{"compound": "TiCoCu₂", "space_group": "Pmmn", "system": "(201) surface", "method": "r2SCAN", "work function [eV]": 4.59}
{"compound": "NbV3C2", "space_group": "Imma", "system": "(001) surface", "method": "r2SCAN", "work function [eV]": 3.37}
{"compound": "WGaB", "space_group": "Cmcm", "system": "(061) surface", "method": "r2SCAN", "work function [eV]": 4.55}
{"compound": "MnCo₂Si₃", "space_group": "Cmmm", "system": "(111) surface", "method": "r2SCAN", "work function [eV]": 4.63}